Computed values

[r2SCAN+rVV10] Hf0.54Y0.38Al0.08O1.31N0.31 glass (remark: a learned potential made the glass): Cahill-Pohl minimum thermal conductivity at room temperature = 0.90 W m⁻¹ K⁻¹, κ_min (Cahill-Pohl, high-T limit) = 0.99 W m⁻¹ K⁻¹, P-wave velocity V_P = 4.95 km s⁻¹, transverse elastic wave velocity = 2.58 km s⁻¹
[r2SCAN+rVV10] Sb10Te21Se69 glass (at.%) (remark: a learned potential made the glass; its conductivities tend to be high): Cahill-Pohl minimum thermal conductivity at room temperature = 0.24 W m⁻¹ K⁻¹, κ_min (Cahill-Pohl, high-T limit) = 0.24 W m⁻¹ K⁻¹, P-wave velocity V_P = 2.10 km s⁻¹, transverse elastic wave velocity = 1.12 km s⁻¹
[r2SCAN+rVV10] In12As38Te50 glass (at.%) (remark: a learned potential made the glass; its conductivities tend to be high): Cahill-Pohl minimum thermal conductivity at room temperature = 0.26 W m⁻¹ K⁻¹, κ_min (Cahill-Pohl, high-T limit) = 0.27 W m⁻¹ K⁻¹, P-wave velocity V_P = 2.36 km s⁻¹, transverse elastic wave velocity = 1.27 km s⁻¹
[r2SCAN+rVV10] Ge14Sb20Te16Se50 glass (at.%) (remark: a learned potential made the glass; its conductivities tend to be high): Cahill-Pohl minimum thermal conductivity at room temperature = 0.24 W m⁻¹ K⁻¹, κ_min (Cahill-Pohl, high-T limit) = 0.24 W m⁻¹ K⁻¹, P-wave velocity V_P = 2.10 km s⁻¹, transverse elastic wave velocity = 1.12 km s⁻¹
[r2SCAN+rVV10] Ga2O3–GeO2–WO3 glass (35.1 mol% Ga2O3, 37.8 mol% GeO2, 27 mol% WO3) (remark: a learned potential made the glass; the cells have voids): Cahill-Pohl minimum thermal conductivity at room temperature = 0.72 W m⁻¹ K⁻¹, κ_min (Cahill-Pohl, high-T limit) = 0.77 W m⁻¹ K⁻¹, P-wave velocity V_P = 3.77 km s⁻¹, transverse elastic wave velocity = 2.19 km s⁻¹
[r2SCAN+rVV10] Al0.5Y0.5O0.93N0.38 glass (remark: a learned potential made the glass): Cahill-Pohl minimum thermal conductivity at room temperature = 1.1 W m⁻¹ K⁻¹, κ_min (Cahill-Pohl, high-T limit) = 1.3 W m⁻¹ K⁻¹, P-wave velocity V_P = 6.22 km s⁻¹, transverse elastic wave velocity = 3.26 km s⁻¹
[r2SCAN+rVV10] Si0.61Y0.39O1.12N0.46 glass (remark: a learned potential made the glass): Cahill-Pohl minimum thermal conductivity at room temperature = 1.1 W m⁻¹ K⁻¹, κ_min (Cahill-Pohl, high-T limit) = 1.3 W m⁻¹ K⁻¹, P-wave velocity V_P = 6.34 km s⁻¹, transverse elastic wave velocity = 3.38 km s⁻¹
[r2SCAN+rVV10] HfO2–SiO2–Al2O3 glass (46 mol% HfO2, 39.1 mol% SiO2, 14.9 mol% Al2O3) (remark: a learned potential made the glass): Cahill-Pohl minimum thermal conductivity at room temperature = 0.98 W m⁻¹ K⁻¹, κ_min (Cahill-Pohl, high-T limit) = 1.1 W m⁻¹ K⁻¹, P-wave velocity V_P = 5.09 km s⁻¹, transverse elastic wave velocity = 2.81 km s⁻¹